Ge dangling bond (backed by two Si and one Ge) with added OH near the interface of SiO2 on relaxed Si0.5Ge0.5(001), 0.5 Å deep in Si0.5Ge0.5, measured from interface 2 by HSE06 hybrid DFT (remark: one site in one model; the passivant doesn't stay bonded at the defect; the defect moves or rebonds away from this site; its rebonding leaves an atom further out short of a bond; its depth differs with its charge; this method missed its lab check) → a_iso (73Ge, atom with the most spin, q = -1) -244.5 MHz
interstitial H atom near the interface of a HfO2 layer on Ge(001), 5.3 Å into the Ge from interface 2, lower (001) face of Ge against HfO2, bonded to 2 Ge at charge +1 and to 1 Ge at charge -1 by HSE06 hybrid DFT (remark: one site in one model; this method missed its lab check) → a_iso (73Ge, atom with the most spin, q = 0) -93.6 MHz